Simulation summary

Calculations on a Si vacancy near the interface between SiO2 and relaxed Si0.5Ge0.5(001) (in the Si0.5Ge0.5, 8.9 Å away from interface 2, site bonded to 2 germanium and 2 silicon atoms) with HISS (remark: one site in one model; not converged with the cell's size; the same calculation in HSE06 missed its lab check) yield an effective correlation energy U_eff at charge state 0 of 0.63 eV and an effective correlation energy U_eff at charge state -1 of 0.11 eV.